First-principles data

Within r²SCAN+SOC, trigonal Cl9 Cs3 Hg2 Pb1 in No. 164 is found to have a r²SCAN energy gap with spin-orbit interaction of 0.68 eV.
orthorhombic ordered NaMg0.5Zn0.5Bi in No. 72 was studied in r²SCAN+SOC, where its r²SCAN energy gap with spin-orbit interaction equals 0.00 eV.
monoclinic Cd1 I2 O2 Pb2 in No. 12 was studied in r²SCAN+SOC, where its r²SCAN energy gap with spin-orbit interaction equals 2.33 eV.
Within r²SCAN+SOC, orthorhombic F1 O5 Ti1 Tl1 W1 in No. 46 is found to have a r²SCAN energy gap with spin-orbit interaction of 3.32 eV.